Fe4CoMn4 [I4/mmm, No. 139] by SevenNet-l3i5 (machine-learned potential) -> formation energy 0.0 eV per atom
ZrW2AlC2 [P63/mmc, No. 194] by r2SCAN -> formation energy -0.4 eV per atom
Mg4WTe3O16 [C2, No. 5], biaxially strained by -2% in the (001) plane by HSE06 -> theoretical band gap 4.3 eV
CoNb [Pm-3m, No. 221] by PBEsol -> volume 14 Å³ per atom
MgTlO6Br [P312, No. 149] by SevenNet-0 (machine-learned potential) -> shear modulus (Hill average) 29.83 GPa, Young's modulus (Hill average) 81.88 GPa, elastic constant C11 182.5 GPa, elastic constant C12 103.5 GPa, elastic constant C13 65.81 GPa, elastic constant C33 145.2 GPa
Na2Hg2GeSn [P-6m2, No. 187] by PBEsol+SOC -> density of states within about 0.2 eV of the Fermi level 0.314 states/eV per atom
Ge2TeS3 [C2] by AM05 -> onset of strong absorption (10 per μm) 2.125 eV, reflectance at 589 nm 32.20 %, refractive index at 589 nm 3.570, extinction coefficient at 589 nm 0.420, refractive index at 193 nm 1.867, extinction coefficient at 193 nm 1.867
Al3GaN3P [Cm, No. 8] by PBE0 -> theoretical band gap 1.9 eV